MgCl2 surface with (10-14) orientation, reaction Mg* + 2 Cl* + CO(g) → Mg vacancy + MgCl2(CO)(g) at a top Mg atom (originally bonded to 5 Cl), A = 1.56 nm² per surface cell by r²SCAN+rVV10 (remark: not checked against measurements) => ΔE_overall per atom removed 2.90 eV
the reaction WO2Cl2* + B* → WO2Cl* + BCl* on W(110) by harmonic transition-state theory on r²SCAN+rVV10//rev-vdW-DF2 (remark: the same calculation in rev-vdW-DF2 missed its lab check on barriers) => log10 of the reverse rate constant in s⁻¹ at 300 °C, per site at unit coverages 6.2
a-InGaZnO4 cooled at a rate of 270 × 10¹² K/s, Ga atom (with a share of the trapped electrons; neighbours O at 1.84, 1.88 and 1.97 Å; nearest metal Zn at 2.52 Å; 1.47 Å from the defect) at an O vacancy (charge 0; the missing O was bonded to 1 Ga and 2 Zn; nearest metals Ga at 1.5 Å, Zn at 1.7 Å, Zn at 1.9 Å, Ga at 2.7 Å and Ga at 2.7 Å) by LAK ΔSCF on r²SCAN geometries (remark: not checked against measurements; a learned potential made the glass; includes a lasting rearrangement of the glass) => ΔBE(Ga 2p) relative to the Ga mean in the defect-free film -0.25 eV
SiH4 adsorbed on OH-terminated amorphous SiO2 (4.1 OH nm⁻²), non-dissociative adsorption, θ = 0.69 nm⁻² by ωB97M-V//r²SCAN+rVV10 (remark: the same calculation in r2SCAN+rVV10 missed its lab check; one small patch, and a learned potential made the glass; the surface is metastable, as it has a lower form) => adsorption energy (negative if bound) -0.37 eV